First-principles data

## Al4Ni3 (C2/m), (001) surface plane, slab thickness = 9.1 Å
LDA results
N(E) within ~0.2 eV of EF: 0.533 states/eV per atom

## Sn4Pt (Ccce), (110) surface plane, slab thickness = 8.3 Å
LDA results
N(E) within ~0.2 eV of EF: 0.455 states/eV per atom

## D019 GaFe3 (P6_3/mmc), (0001) surface plane, slab thickness = 6.2 Å
PBEsol results
N(E) within ~0.2 eV of EF: 1.048 states/eV per atom
degree of spin polarisation around EF: -38.72 %
max. atomic spin moment ms: 2.359 μ_B

## WC-type NbN, (11-20) surface plane, slab thickness = 8.8 Å
LDA results
N(E) within ~0.2 eV of EF: 0.549 states/eV per atom

## MoW2Si6 (Immm), (001) surface plane, slab thickness = 4.8 Å
r2SCAN results
N(E) within ~0.2 eV of EF: 0.868 states/eV per atom

## SnInAu (C2/m), (110) surface plane, slab thickness = 10.7 Å
PBE results
N(E) within ~0.2 eV of EF: 0.467 states/eV per atom

## Ru2SrAs2 (I4/mmm), (100) surface plane, slab thickness = 6.2 Å
r2SCAN+SOC results
N(E) within ~0.2 eV of EF: 0.507 states/eV per atom

## BN, (110) film, around 8 angstroms thick, outermost boron swapped out for indium
PBEsol results
N(E) within ~0.2 eV of EF: 0.258 states/eV per atom

## AlPtCo2 (Pmmm), (110) surface plane, slab thickness = 6.4 Å
PBE results
N(E) within ~0.2 eV of EF: 1.240 states/eV per atom
degree of spin polarisation around EF: -64.72 %
max. atomic spin moment ms: 1.484 μ_B

## LaSe, (110) film, approximately 8 Å thick
optB88-vdW results
N(E) within ~0.2 eV of EF: 0.613 states/eV per atom

## SnHgTi2, (110) film, ~7 Å thick ({101} of the parent tetragonal lattice), outermost Hg replaced by Pb
revPBE results
N(E) within ~0.2 eV of EF: 0.896 states/eV per atom

## In (Im-3m)
LDA results
N(E) within ~0.2 eV of EF: 0.474 states/eV per atom
⟨vF⟩: 14.55 10⁵ m/s

## SnZr3S8 (P-3m1), sheet, 2-layer
PBE+D3(BJ) results
remark: doubtful
N(E) within ~0.2 eV of EF: 0.068 states/eV per atom

## ordered Zr0.5Ti0.5C (R-3m), (11-20) surface plane, slab thickness = 8.0 Å
r2SCAN results
N(E) within ~0.2 eV of EF: 0.349 states/eV per atom

## bcc Fe (Im-3m), (001) surface plane, slab thickness = 12.7 Å
PBE results
N(E) within ~0.2 eV of EF: 1.119 states/eV per atom
degree of spin polarisation around EF: -4.99 %
max. atomic spin moment ms: 2.918 μ_B

## monoclinic NbTe2 (C2/m), (010) surface plane, slab thickness = 7.2 Å
PBE results
N(E) within ~0.2 eV of EF: 0.473 states/eV per atom

## WN, (10-10) film, approximately 8 Å thick
PBEsol results
N(E) within ~0.2 eV of EF: 0.515 states/eV per atom

## TiMoCu2 (Pmn21), (100) surface, 8.8 Å film
vdW-DF results
N(E) within ~0.2 eV of EF: 0.924 states/eV per atom

## NbWCr2N2 (P4mm), (110) surface, 4.2 Å film
PBE results
remark: doubtful
N(E) within ~0.2 eV of EF: 0.858 states/eV per atom

## Zr2CSn MAX phase (P63/mmc)
r2SCAN results
N(E) within ~0.2 eV of EF: 0.365 states/eV per atom

## MoWTa (P3m1), (11-20) surface plane, slab thickness = 9.1 Å
rev-vdW-DF2 results
N(E) within ~0.2 eV of EF: 0.726 states/eV per atom

## TiOBr (Pmmn)
r2SCAN+rVV10 results
N(E) within ~0.2 eV of EF: 0.543 states/eV per atom

## NbS2 (P6_3mc), sheet, 2-layer
LDA results
N(E) within ~0.2 eV of EF: 0.577 states/eV per atom

## rock-salt YSb (Fm-3m), (110) surface, 10.8 Å film
optB88-vdW results
N(E) within ~0.2 eV of EF: 0.345 states/eV per atom

## anti-NiAs-type RhB, (10-10) surface plane, slab thickness = 11.6 Å
PBE results
N(E) within ~0.2 eV of EF: 0.203 states/eV per atom

## NiPtGe2 (P2_1/m), (010) surface plane, slab thickness = 7.2 Å
PBEsol results
N(E) within ~0.2 eV of EF: 0.516 states/eV per atom

## Hg2AsI (R3m), sheet, 2-layer
PBE+D3(BJ) results
N(E) within ~0.2 eV of EF: 0.092 states/eV per atom

## NiZr2P (P2_1/m), (010) surface plane, slab thickness = 7.3 Å
PBE results
N(E) within ~0.2 eV of EF: 0.928 states/eV per atom

## Pd2GeSi (Pmn21), (100) surface, 3.5 Å film
PBEsol results
N(E) within ~0.2 eV of EF: 0.513 states/eV per atom

## CuCoSi2, (010) film, ca. 11 Å thick, in the ordered crystal's own setting
PBE results
N(E) within ~0.2 eV of EF: 0.508 states/eV per atom

## Ti2CrN3 (Immm), (001) surface, 17.5 Å film
r2SCAN results
N(E) within ~0.2 eV of EF: 0.320 states/eV per atom
degree of spin polarisation around EF: -7.74 %
max. atomic spin moment ms: 2.554 μ_B

## MoZrS4 (Pmmn), sheet, 2-layer
PBE+D3(BJ) results
N(E) within ~0.2 eV of EF: 0.593 states/eV per atom